Relaxed structures from a DFT study of amorphous Ru35Ti65; melt-quenched

They can include metastable forms, forms that only their symmetry keeps from distorting, and reference structures, such as a clean host or a free molecule. Many lattices were held, and may come from another functional. Learned potentials proposed many of the starting structures, and made any amorphous part.

A cell of the glass (49 Ru and 91 Ti atoms), relaxed in PBEsol with its volume free:
140
Lattice="12.9502 0 0 0 12.9502 0 0 0 12.9502" pbc="T T T"
Ru 3.178 4.386 0.108
Ti 7.8 5.174 0.131
Ti 5.668 0.831 0.504
Ti 10.308 1.344 0.557
Ti 2.459 8.432 0.565
Ti 1.531 12.788 0.642
Ti 5.339 6.854 0.721
Ti 11.229 8.675 0.75
Ti 4.054 10.944 0.763
Ti 5.37 3.784 0.878
Ru 7.903 11.636 0.873
Ru 10.351 3.857 0.951
Ti 11.479 5.912 1.208
Ti 7.874 2.79 1.344
Ru 0.484 4.188 1.259
Ti 3.073 2.307 1.397
Ti 6.614 9.41 1.548
Ru 12.062 11.909 1.506
Ti 12.659 1.782 1.619
Ti 8.672 7.314 1.715
Ti 3.128 6.146 2.01
Ru 1.744 10.48 2.009
Ti 0.45 7.183 2.188
Ti 9.685 10.308 2.203
Ru 3.511 12.903 2.193
Ru 4.378 8.965 2.394
Ti 8.351 0.485 2.454
Ru 6.918 4.838 2.605
Ti 5.872 12.038 2.655
Ru 5.889 1.927 2.865
Ti 9.318 4.825 3.033
Ru 10.772 7.939 3.084
Ti 12.491 10.022 3.111
Ru 1.565 2.03 3.197
Ru 10.048 2.181 3.159
Ti 11.908 3.695 3.441
Ti 5.948 7.093 3.434
Ti 0.893 12.549 3.406
Ti 10.9 12.619 3.515
Ti 1.577 4.76 3.553
Ti 2.178 8.395 3.556
Ru 8.001 8.7 3.598
Ti 4.609 4.074 3.681
Ti 3.486 11.034 3.896
Ru 8.37 11.361 3.935
Ti 3.947 1.163 4.252
Ti 7.976 2.675 4.444
Ti 6.203 10.063 4.545
Ti 11.775 6.202 4.612
Ru 3.986 6.286 4.771
Ti 8.735 6.823 4.811
Ti 6.974 0.236 4.942
Ti 10.483 9.708 4.947
Ru 12.897 8.375 5.053
Ti 6.943 4.936 5.236
Ru 2.742 3.419 5.344
Ti 1.143 10.506 5.438
Ti 0.636 1.855 5.489
Ru 12.943 4.292 5.545
Ti 3.813 8.704 5.517
Ru 12.183 12.25 5.537
Ru 2.114 12.755 5.579
Ti 10.817 1.71 5.712
Ru 4.877 12.201 5.747
Ti 9.788 4.305 5.814
Ti 1.753 6.521 5.789
Ru 5.587 2.336 5.868
Ti 6.198 7.339 6.123
Ti 9.668 12.052 6.177
Ru 10.479 7.461 6.339
Ru 8.48 1.399 6.735
Ti 4.478 4.496 6.694
Ti 8.377 9.182 6.81
Ru 7.432 11.561 6.915
Ti 3.298 1.654 7.006
Ti 5.529 10.007 7.075
Ti 11.943 10.371 7.398
Ti 7.275 3.484 7.453
Ti 1.626 4.237 7.507
Ti 8.583 6.115 7.544
Ti 12.651 7.541 7.46
Ti 3.213 11.602 7.506
Ru 12.455 2.614 7.623
Ti 1.849 8.962 7.602
Ti 0.612 0.012 7.81
Ti 5.924 0.514 7.755
Ti 11.65 5.108 7.802
Ti 3.823 6.966 7.887
Ru 11.039 0.243 8.018
Ru 6.727 7.989 8.349
Ru 5.858 5.404 8.445
Ru 9.72 10.467 8.477
Ti 9.975 2.753 8.571
Ru 1.415 6.467 8.798
Ti 10.363 7.905 8.885
Ru 4.105 9.248 8.867
Ti 8.65 12.868 8.938
Ti 5.054 3.051 9.131
Ru 1.588 10.807 9.179
Ru 3.543 0.503 9.33
Ti 6.683 10.708 9.317
Ti 2.008 2.259 9.364
Ru 7.619 2.071 9.473
Ru 10.097 5.163 9.728
Ti 12.778 9.22 9.784
Ti 12.315 1.707 9.943
Ru 0.281 4.157 9.909
Ti 2.916 4.896 10.044
Ti 11.461 11.803 9.995
Ti 7.699 5.423 10.114
Ti 8.134 8.497 10.158
Ti 12.319 6.499 10.35
Ti 5.314 7.527 10.371
Ti 5.867 0.417 10.547
Ti 2.347 8.2 10.463
Ti 4.002 11.072 10.522
Ru 10.1 0.993 10.809
Ti 1.386 12.75 10.783
Ru 8.573 11.245 10.871
Ru 10.692 9.329 11.034
Ti 5.383 4.949 11.372
Ti 9.164 3.294 11.472
Ti 4.02 2.46 11.56
Ru 6.652 2.901 11.737
Ti 9.928 6.671 11.797
Ti 11.805 3.723 11.973
Ru 3.518 6.632 11.952
Ru 2.132 10.483 12.001
Ti 8.046 0.682 12.096
Ti 1.29 2.522 12.064
Ti 6.312 11.15 12.101
Ru 3.66 0.096 12.19
Ru 12.373 0.485 12.179
Ru 7.176 7.464 12.197
Ru 4.742 9.122 12.215
Ru 0.181 8.021 12.262
Ti 1.093 5.723 12.425
Ti 12.837 10.611 12.453
Ti 8.777 9.35 12.64
Ti 10.29 11.652 12.635

A cell of the glass (49 Ru and 91 Ti atoms), relaxed in PBEsol with its volume free:
140
Lattice="12.9173 0 0 0 12.9173 0 0 0 12.9173" pbc="T T T"
Ti 8.682 1.819 0.071
Ru 2.247 8.921 0.065
Ti 3.004 4.139 0.268
Ti 7.594 6.442 0.295
Ru 4.001 12.634 0.525
Ti 6.677 3.627 0.642
Ru 7.575 9.336 0.558
Ti 12.678 10.509 0.626
Ti 1.018 0.586 0.665
Ru 8.621 11.96 0.853
Ti 11.602 2.515 0.962
Ti 3.438 6.923 1.125
Ti 4.575 9.805 1.349
Ru 9.348 3.818 1.359
Ru 5.287 5.335 1.537
Ti 4.513 2.155 1.566
Ti 0.754 5.321 1.601
Ti 10.391 6.024 1.606
Ti 6.692 0.539 1.694
Ti 0.985 8.342 2.004
Ru 11.408 8.423 2.003
Ti 2.152 11.121 2.027
Ru 12.105 12.879 2.122
Ti 1.375 2.609 2.195
Ti 6.171 7.883 2.183
Ti 8.91 8.248 2.227
Ti 9.704 1.09 2.485
Ti 10.042 11.044 2.527
Ti 7.131 10.451 2.728
Ru 3.036 0.871 2.896
Ru 7.607 2.436 2.895
Ru 11.713 4.196 2.937
Ti 3.302 4.316 2.904
Ti 7.713 5.628 2.88
Ti 4.712 11.885 2.989
Ru 3.24 8.844 3.092
Ru 2.063 6.432 3.527
Ti 12.718 10.589 3.481
Ru 7.773 12.543 3.705
Ti 1.033 0.178 3.773
Ti 12.37 6.549 3.819
Ti 5.881 3.846 3.895
Ti 4.962 6.427 3.946
Ti 11.859 2.023 4.074
Ti 9.456 3.684 4.066
Ru 9.841 6.326 4.097
Ti 5.62 1.179 4.413
Ti 1.009 4.197 4.449
Ru 7.466 7.933 4.419
Ti 10.486 8.919 4.395
Ti 5.234 9.315 4.545
Ru 0.812 8.614 4.631
Ru 11.041 12.17 4.596
Ti 3.142 2.466 5.005
Ti 2.306 10.422 5.115
Ti 9.222 1.044 5.204
Ti 8.549 10.749 5.236
Ru 7.461 5.362 5.427
Ru 5.696 11.586 5.37
Ru 3.47 5.101 5.488
Ti 3.176 7.702 5.503
Ti 3.281 12.715 5.54
Ru 7.321 2.525 5.7
Ti 11.593 4.645 5.854
Ru 11.696 7.503 6.032
Ti 0.146 12.571 6.145
Ti 12.266 10.032 6.188
Ru 11.154 1.795 6.422
Ti 0.949 6.267 6.401
Ti 5.915 7.081 6.44
Ti 9.052 7.113 6.484
Ti 0.625 2.394 6.596
Ti 7.207 0.003 6.735
Ti 9.107 3.87 6.842
Ti 5.439 4.118 6.756
Ru 4.941 1.498 6.885
Ru 4.214 9.453 6.978
Ru 9.803 9.532 7.02
Ti 6.774 9.704 7.025
Ti 10.309 11.984 7.183
Ti 2.826 3.823 7.51
Ti 1.481 8.77 7.457
Ru 2.337 1.001 7.617
Ru 1.905 11.209 7.641
Ru 10.726 5.699 7.913
Ti 4.502 12.109 7.929
Ti 3.367 6.606 8.062
Ti 9.266 1.477 8.291
Ru 0.658 4.754 8.291
Ti 7.47 5.567 8.33
Ru 6.98 2.759 8.364
Ti 11.874 8.018 8.401
Ru 8.098 11.417 8.421
Ti 11.551 3.257 8.464
Ru 12.24 10.733 8.536
Ti 12.454 0.447 8.683
Ru 7.98 8.267 8.659
Ti 4.334 2.189 9.223
Ru 5.071 5.059 9.209
Ti 3.466 9.656 9.22
Ti 6.65 0.505 9.396
Ti 1.364 2.39 9.394
Ru 1.177 7.177 9.436
Ti 5.602 7.74 9.432
Ru 9.303 4.045 9.504
Ti 9.875 10.096 9.579
Ti 9.693 6.843 9.779
Ti 2.052 12.376 9.779
Ti 6.182 10.502 9.869
Ru 10.387 12.756 9.861
Ti 2.621 4.702 10.206
Ti 12.2 5.457 10.353
Ti 1.016 9.438 10.518
Ru 4.737 12.398 10.533
Ti 6.879 3.692 10.629
Ru 8.502 1.678 10.691
Ru 7.409 6.225 10.776
Ru 11.459 8.763 10.758
Ti 3.119 7.504 10.947
Ti 12.149 11.42 10.906
Ti 10.94 2.436 11.001
Ti 7.977 8.793 11.148
Ru 0.064 0.965 11.177
Ti 8.389 12.003 11.284
Ru 4.514 3.248 11.563
Ti 2.993 1.251 11.814
Ti 5.065 5.715 11.77
Ti 3.64 10.578 11.77
Ti 9.39 4.663 11.913
Ti 0.668 3.258 12.032
Ti 5.927 1.243 12.072
Ti 5.38 8.337 12.198
Ru 1.453 11.553 12.198
Ru 1.552 5.967 12.252
Ru 9.808 7.306 12.469
Ti 12.479 7.573 12.617
Ti 10.111 9.969 12.624
Ti 6.172 11.286 12.733
Ru 11.767 4.836 12.821
Ti 10.87 12.907 12.849

A cell of the glass (49 Ru and 91 Ti atoms), relaxed in PBEsol with its volume free:
140
Lattice="12.9287 0 0 0 12.9287 0 0 0 12.9287" pbc="T T T"
Ru 0.319 8.785 0.046
Ti 6.453 1.353 0.185
Ti 1.92 12.506 0.308
Ru 9.576 2.055 0.518
Ti 2.799 9.612 0.588
Ru 11.945 5.942 0.825
Ti 4.777 11.636 0.845
Ti 11.95 0.5 0.933
Ti 3.271 3.504 0.944
Ti 11.923 3.302 1.017
Ti 1.424 6.85 1.083
Ti 7.717 3.787 1.232
Ru 3.987 7.476 1.21
Ti 6.78 7.986 1.295
Ti 9.139 9.736 1.315
Ru 1.307 1.973 1.525
Ti 5.313 5.485 1.507
Ti 8.768 12.605 1.633
Ti 0.447 10.81 1.934
Ru 5.445 2.824 2.08
Ti 9.589 6.656 2.067
Ti 11.755 8.537 2.121
Ru 6.102 0.057 2.285
Ti 3.692 0.936 2.311
Ru 6.996 10.316 2.325
Ru 11.007 11.582 2.285
Ru 1.164 4.633 2.35
Ru 10.016 3.988 2.585
Ru 2.868 11.489 2.566
Ru 1.853 8.753 2.72
Ru 7.984 1.709 2.825
Ru 7.491 5.597 2.824
Ti 4.645 9.138 3.146
Ti 10.43 1.614 3.161
Ti 11.976 5.591 3.332
Ti 3 6.2 3.254
Ti 0.691 0.246 3.428
Ti 12.875 2.949 3.749
Ti 7.634 8.003 3.801
Ti 2.775 2.877 3.858
Ru 5.293 6.858 3.855
Ti 9.52 10.063 3.965
Ti 5.191 4.264 4.069
Ti 4.952 11.712 4.067
Ti 7.79 12.258 4.134
Ru 12.506 10.297 4.235
Ru 10.772 8.029 4.257
Ti 7.9 3.422 4.391
Ti 0.567 7.797 4.412
Ru 9.523 5.802 4.633
Ti 2.1 10.548 4.616
Ti 5.639 1.492 4.715
Ti 10.746 12.26 4.818
Ru 6.747 9.946 5.122
Ti 2.901 0.255 5.164
Ti 1.522 5.045 5.199
Ti 10.571 3.671 5.303
Ti 3.06 7.955 5.422
Ti 7.243 5.74 5.511
Ru 11.813 1.41 5.56
Ti 11.779 6.514 6.011
Ti 8.76 1.216 6.082
Ru 3.551 2.997 6.089
Ti 0.178 12.101 6.137
Ti 5.803 7.911 6.243
Ti 8.927 8.189 6.2
Ru 8.904 11 6.227
Ti 1.139 2.131 6.31
Ti 11.326 9.819 6.343
Ru 6.228 3.278 6.413
Ti 4.28 5.585 6.379
Ti 6.423 12.19 6.434
Ti 4.142 10.397 6.617
Ru 12.651 4.163 6.659
Ti 1.13 9.363 6.836
Ru 8.705 3.426 7.114
Ru 1.248 6.765 7.128
Ti 9.653 5.579 7.394
Ru 2.252 12.115 7.393
Ti 4.257 0.747 7.46
Ru 10.937 12.487 7.507
Ti 11.158 2.34 7.843
Ti 6.655 5.536 7.937
Ti 6.904 9.732 7.943
Ti 2.144 4.548 7.993
Ru 11.375 7.854 8.117
Ti 3.427 7.637 8.179
Ti 8.601 12.278 8.223
Ti 4.656 3.31 8.38
Ti 6.708 1.266 8.458
Ru 8.314 7.511 8.47
Ru 2.29 1.913 8.566
Ru 12.697 10.594 8.582
Ti 9.608 9.668 8.659
Ru 4.895 11.617 8.684
Ti 12.231 5.542 8.774
Ti 0.178 0.173 8.972
Ru 9.259 1.576 9.129
Ti 2.646 10.315 9.091
Ru 5.74 7.54 9.2
Ru 7.139 3.549 9.336
Ti 0.876 8.061 9.257
Ti 0.372 3.049 9.581
Ti 9.811 4.106 9.69
Ti 4.418 5.513 9.822
Ru 1.658 5.763 10.05
Ru 7.463 11.118 9.969
Ti 10.647 11.95 10.111
Ti 10.04 6.837 10.232
Ti 2.801 0.215 10.263
Ti 5.243 9.611 10.311
Ti 11.652 9.13 10.447
Ti 7.463 5.6 10.534
Ru 5.481 1.954 10.717
Ti 3.002 3.253 10.706
Ti 8.167 0.377 11.014
Ti 5.435 12.507 10.991
Ru 11.879 4.308 11.143
Ti 2.898 8.006 11.145
Ti 7.676 8.378 11.125
Ti 10.962 1.815 11.221
Ti 1.025 10.497 11.234
Ru 9.51 9.889 11.379
Ru 3.414 11.039 11.438
Ru 12.606 12.632 11.445
Ti 12.676 6.768 11.489
Ti 8.23 2.937 11.575
Ti 0.919 1.809 11.945
Ti 5.396 7 11.924
Ti 5.589 3.975 12.021
Ru 3.296 5.55 12.343
Ti 1.097 4.461 12.437
Ru 9.876 12.358 12.472
Ru 3.577 1.25 12.568
Ti 9.942 4.853 12.567
Ti 7.294 10.993 12.557
Ti 10.278 7.871 12.66
Ru 5.298 9.406 12.809
Ru 7.864 6.173 12.873
Ti 11.515 10.575 12.868
